Computed values

With r²SCAN+U (on a learned potential's structures, which DFT didn't relax again where its forces were small, with any size correction from that potential's own relaxations), we obtain for Al3VO6 (space group P-1) (ion: H, by: interstitial, directions: 1) an interstitial H migration barrier along the lowest-energy path of 0.21 eV.
Calculations on scheelite-type ScVO<sub>4</sub> (space group I4<sub>1</sub>/a) (ion: H, by: interstitial, directions: 1) with r²SCAN (on a learned potential's structures, which DFT didn't relax again where its forces were small, with any size correction from that potential's own relaxations) yield an interstitial H migration barrier along the lowest-energy path of 0.49 eV.
Calculations on alpha-MnSO<sub>4</sub> (ion: H, by: interstitial, directions: 1) with r²SCAN+U (on a learned potential's structures, which DFT didn't relax again where its forces were small, with any size correction from that potential's own relaxations) yield an interstitial H migration barrier along the lowest-energy path of 0.18 eV.
With r²SCAN+U (on a learned potential's structures, which DFT didn't relax again where its forces were small, with any size correction from that potential's own relaxations), we obtain for orthorhombic manganese chromium oxide (MnCrO<sub>4</sub>) (space group Cmcm) (ion: H, by: interstitial, directions: 1) (remark: here with no correction for the supercell's size) an interstitial H migration barrier along the lowest-energy path of 0.12 eV.
Calculations on InAlO3 (space group P63/mmc) (ion: H, by: interstitial, directions: 1) with r²SCAN (on a learned potential's structures, which DFT didn't relax again where its forces were small, with any size correction from that potential's own relaxations) yield an interstitial H migration barrier along the lowest-energy path of 0.39 eV.
With r²SCAN+U (on a learned potential's structures, which DFT didn't relax again where its forces were small, with any size correction from that potential's own relaxations), we obtain for MnMoO4 (space group Cmcm) (ion: H, by: interstitial, directions: 1) an interstitial H migration barrier along the lowest-energy path of 0.08 eV.